{"formula": "CuInSn", "sg": "R-3m", "xc": "PBEsol", "formation energy [eV/atom]": 0.1}
{"formula": "hexagonal VMo3Se8", "sg": "P-6m2, hexagonal", "xc": "r²SCAN+D3(BJ)", "formation energy [eV/atom]": -0.8}
{"formula": "trigonal ZnTlSbBr6", "sg": "P312, trigonal", "xc": "HSE06", "formation energy [eV/atom]": -0.9}
{"formula": "tetragonal BiSbO4", "sg": "I4_1/amd, tetragonal", "xc": "r²SCAN", "formation energy [eV/atom]": -1.3}